{"compound": "MoLa4SbSe2", "space_group": "P2/m", "method": "DFT-r2SCAN", "density of states within about 0.2 eV of the Fermi level [states/eV per atom]": 0.430, "spin polarisation near the Fermi level [%]": -55.39, "largest spin moment on one atom [μB]": 0.968}
{"compound": "scandium aluminum antimonide (ScAlSb2)", "space_group": "P6_3mc", "method": "TPSS", "remark": "doubtful: it includes the strain energy of another functional's geometry", "formation energy [eV per atom]": -0.34}
{"compound": "Mo3VSe6Te2", "space_group": "P3m1", "method": "r2SCAN+D3(BJ)", "density of states within about 0.4 eV of the Fermi level [states/eV per atom]": 0.122, "spin polarisation near the Fermi level [%]": -20.05, "largest spin moment on one atom [μB]": 1.063}
{"compound": "Cu2CdHfSe4", "space_group": "I-42m", "system": "+1% uniaxial strain along [001]", "method": "optB88-vdW", "calculated smallest direct gap [eV]": 0.999}